DFT results

1. gaseous Mg(SiMe3)Cl, name: chloro(trimethylsilyl)magnesium: ωB97M-V//ωB97X-D3(BJ) Mg 3s character of the added electron's orbital in the geometry-optimised anion 44 %, Si 3p character of the added electron's orbital in the geometry-optimised anion 11 %, Si 3s character of the added electron's orbital in the geometry-optimised anion 8 %, weight of the relaxed anion's excess-electron orbital outside the span of the occupied free-atom shells 30 %, RMS radius of the excess-electron orbital in the relaxed anion 2.6 Å
2. gaseous MgCp(SiH3), name: (cyclopentadienyl)(silyl)magnesium: ωB97M-V//ωB97X-D3(BJ) Mg 3s character of the added electron's orbital in the geometry-optimised anion 49 %, Si 3p character of the added electron's orbital in the geometry-optimised anion 9 %, Si 3s character of the added electron's orbital in the geometry-optimised anion 7 %, weight of the relaxed anion's excess-electron orbital outside the span of the occupied free-atom shells 29 %, RMS radius of the excess-electron orbital in the relaxed anion 3.0 Å